With r²SCAN-D4/SMD//B3LYP-D4, we obtain for the oxidation of the Si–Si bond in the silicon cluster model Si(OH)$_{3}$–SiH$_{2}$F by aqueous peracetic acid (3 further explicit waters, etchant at 1 mol/L, multistep oxidation) (remark: this method missed its lab check; the change with temperature is unreliable; a lower path may exist) a log10 of the per-bond transition state theory rate in s⁻¹ at 80 °C in 1 M etchant of 7.3. With rev-vdW-DF2, we obtain for the reaction Si3H8* → SiH3SiH2SiH2* + H* on Si-terminated IrSi(011) (axes b < a < c) precovered with 2.5 CH2CHCH2 per nm² (1.57 nm² cell) (remark: the saddle has no imaginary mode on a rigid slab; the layer rearranges into a higher form than its reference, and a lower one may exist; the saddle is mainly another motion than the bond's breaking) a Si-H bond length in the transition state (breaking bond) of 1.55 Å, a net QTAIM charge on the adsorbate in the transition state of -0.01 e and a ZPE correction to E$_{a}$,fwd of -0.07 eV. Calculations on the elementary step Al(CH$_{3}$CH(CH$_{2}$)CH$_{3}$)3(ads) → Al(CH$_{3}$CH(CH$_{2}$)CH$_{3}$)2(ads) + CH$_{3}$CH(CH$_{2}$)CH$_{3}$(ads) on O-precovered RuAl(100) (Al termination, 13.6 O nm⁻²) (1.61 nm² cell) with RPBE//rev-vdW-DF2 (remark: the layer has a lower arrangement that the search missed; the saddle has no imaginary mode on a rigid slab; the surface itself rearranges; the layer rearranges into a lower form than its reference; the search may have missed a lower arrangement of the layer; may include a further rebuilding of the surface) yield an apparent activation barrier, referenced to the gas-phase reactant of -0.16 eV. With rev-vdW-DF2, we obtain for the reaction Rh(C2H4)2(acac)* → Rh(C2H4)(acac)* + C2H4* on Rh(211) precovered with 11.2 H per nm² (1.78 nm² cell, acac: acetylacetonate) (remark: this method missed its lab check on clean surfaces' barriers; DFT didn't follow the whole path; it binds differently on the clean surface) a ΔE$_{a}$,app (covered − clean), with gas-phase reference states of 0.62 eV. Calculations on an Ag atom occupying a Sb lattice site in BiSbTe$_{3}$ (space group P2/m) (an ordered alloy) with hybrid DFT (HSE06) (remark: a further charge may be stable; this method missed its lab check) yield a most positive thermodynamically stable charge state of 0.00 e and a lowest stable defect charge state of -2 e. With DFT (LDA), we obtain for a bilayer of ZrSSe (Se-Zr-S from the bottom) on GaSe midway between AbbA BcA and AbbA CaB stacking (sites lettered from the bottom, anions in capitals, strained to a common lattice) (remark: not checked against measurements) an E − E(AbbA BcA) of 25.03 meV per unit cell, an interlayer spacing d (between the facing atomic planes) of 3.105 Å and an electrostatic potential step Δφ across the slab (vacuum above minus below) of -44.7 mV. Calculations on an In atom (bonded to 5 O; to 6 O without the defect; 2.26 Å from the defect) at an O vacancy (charge +2; the missing O was bonded to 2 In, 1 Ga and 1 Zn; nearest metals In at 2.3 Å, In at 2.3 Å, Ga at 2.3 Å, Zn at 2.4 Å and Ga at 3.6 Å) in a-InGaZnO (In:Ga:Zn = 3:2:1) with DFT (r2SCAN) (remark: not checked against measurements; a learned potential made the glass; includes a lasting rearrangement of the glass; without the cell's charged background, about 0.2 eV higher per unit of positive charge; with the core hole its sign may differ) yield an initial-state In 1s core-level binding energy shift relative to the In average in the defect-free film of 0.66 eV and an initial-state ΔBE(In 1s) vs. the same atom without the defect of 0.47 eV. With r²SCAN on HSE06 geometries, we obtain for a Cu atom occupying a Mg lattice site in MgO (charge 0, spin 1/2, about D4h symmetry, nucleus: Cu with 6 O at 2.03 to 2.16 Å, part of the defect and with the most spin) (remark: transition-metal guests' couplings missed their lab check; much of the isotropic part may be the PAW potential's error; the orbital term is left out, and may be large) an isotropic hyperfine coupling constant a$_{iso}$ for ⁶³Cu of -209 MHz. Calculations on the reaction SiH4(g) → SiH3* + H* (dissociative adsorption; SiH3 goes to the Al atom and H to the N atom) at two top atoms that face each other across a trough (bare Al and bare N) on clean AlN (10$\bar{1}$0) facet (1.23 nm² cell) with r²SCAN+rVV10 (remark: not checked against measurements) yield a reactant adsorption energy (negative if bound) of -0.55 eV and an energy of reaction, from isolated reactants to product of -1.58 eV. Calculations on a defect pair of a Be atom occupying a B lattice site and interstitial H in zinc blende BAs (charge 0, Cs symmetry, local vibrational mode: the highest of 5, mainly a stretch of Be-H) with PBEsol at r²SCAN's lattice yield a harmonic vibrational frequency (64-site supercell, single k-point) of 1825 cm-1. With r²SCAN-D4//ωB97X-D3(BJ), we obtain for the gas-phase ion-pair formation e⁻ + ScH(OiPr)2 → ScH(OiPr)⁺ + OiPr⁻ + e⁻ (remark: not checked against measurements) an E$_{th}$ (thermochemical, 0 K) of 9.15 eV. With LAK on r²SCAN geometries, we obtain for an O atom (neighbours Zn at 2.05 Å (which has 4 O), In at 2.09 Å (5 O), In at 2.22 Å (6 O), In at 2.22 Å (6 O); 3.5 Å from the defect) at an O vacancy holding one H (charge -1; as H on metal; the missing O was bonded to 2 In and 1 Zn; nearest metals In at 1.4 Å, In at 2.0 Å, Zn at 3.1 Å, Zn at 3.2 Å and In at 3.7 Å) in indium zinc oxide (amorphous, 2 In per 1 Zn) (remark: such values missed their lab check; a learned potential made the glass; metals trap two of the electrons, and in HSE06 such forms are almost never as stable as charge +1; includes a lasting rearrangement of the glass) a ¹⁷O quadrupolar coupling constant C_Q of -2.22 MHz and a quadrupole asymmetry parameter η of 0.71.